First-principles data

OH-terminated α-cristobalite SiO$_{2}$(101), 4.9 single SiOH/nm², reaction O-Co(iPr-amd)* + NH3 → O-Co(NH2)* + HiPr-amd (co-reactant's ligand exchange; following O-H* + Co(iPr-amd)2 → O-Co(iPr-amd)* + HiPr-amd; the grafted Co is bonded to one O and one OH of the surface; iPr-amd = N,N'-diisopropylacetamidinato), 1.63 nm² simulation cell by transition-state theory on RPBE//r²SCAN+rVV10 (remark: r2SCAN+rVV10 missed its lab check on barriers; a barrierless path may exist; the reference surface isn't in its lowest form; the reference surface relaxed to a lower form) -> log10 r (r in s⁻¹ per free site), from the gas phase at 1 Torr and 200 °C 0.8, log10 r (r in s⁻¹ per free site), from the gas phase at 1 Torr and 300 °C 1.0, log10 r (r in s⁻¹ per free site), from the gas phase at 1 Torr and 400 °C 1.2, log k (base 10, s⁻¹) referenced to the adsorbed state, T = 100 °C 5.7, log k (base 10, s⁻¹) referenced to the adsorbed state, T = 200 °C 7.1, log k (base 10, s⁻¹) referenced to the adsorbed state, T = 300 °C 8.0